Simulation summary

thermal ALD of NbSi2 on Si-terminated NbSi2(10-12) from NbBr5, then SiH3CH3, doses: 10 Pa for 2 s then 100 Pa for 10 s, with 5 s purges; a mean-field microkinetic model on r2SCAN+rVV10//rev-vdW-DF2 (worse than guessing on published processes) (remark: this model missed its lab check; some by-products' volatility is assumed; saturation is unsure, as dense layers rebuild the surface; etching, with solid C favoured; that may be false, as this functional puts deposition too far uphill; the amount may depend on the film's assumed reach); net per-cycle Nb growth at 400 °C -5.0 atoms/nm²; net per-cycle Si growth at 400 °C -10 atoms/nm²